DFT results

InAl3N3P in Pm, -2.25% biaxial strain in the (001) plane
functional: HSE06
calculated minimum direct band gap: 0.618 eV

Ti2TaGe3 in P2/m
functional: PBEsol
formation energy: -0.33 eV per atom

CsCdBiCl6 in P312, #149
functional: PET-OMAD-S (machine-learned potential)
lowest ω_opt(Γ) (< 0 if imaginary): 28.41 cm⁻¹

Au4In7Sb in P-43m, #215
functional: MS-PBEl
remark: doubtful
average DOS within approximately ±0.4 eV of the Fermi level: 0.294 states/eV per atom

TiNbAlC in P-3m1, #164
functional: PBEsol
average DOS within approximately ±0.2 eV of the Fermi level: 0.302 states/eV per atom
energy per atom referenced to the P-6m2 structure: 24.09 meV atom⁻¹

W2Mo2Ir3Pt in Cmm2, #35
functional: PET-OMat-S (machine-learned potential)
formation energy: -0.33 eV per atom

Bi2O2Te in I4/mmm
functional: HISS
calculated minimum direct band gap: 2.033 eV

BaCaPtGa in R3m, #160
functional: r2SCAN+SOC
calculated E_g: 0.00 eV